At the PBEsol0 level, AlPS<sub>3</sub>Se in P1 (biaxially strained by +1.6% in the (001) plane, cell otherwise fixed) shows a calculated band gap of 3.83 eV.

According to PET-OMat-S (machine-learned potential), SnAg<sub>2</sub>H<sub>6</sub> in Fm-3m has a formation energy of 0.71 eV/atom.